First-principles data

the reaction CH3NH* → CH2NH* + H* on Si-terminated hexagonal MoSi2(10-11) was studied in harmonic transition-state theory on r²SCAN+rVV10//rev-vdW-DF2 (remark: the same calculation in rev-vdW-DF2 missed its lab check on barriers), where its log10 of the forward rate constant in s⁻¹ (200 °C) equals -0.8, its log10 of the forward rate constant in s⁻¹ (300 °C) equals 1.6, its log10 of the forward rate constant in s⁻¹ (400 °C) equals 3.2 and its log10 of the backward rate constant in s⁻¹ (300 °C, per site at unit coverages) equals 2.2.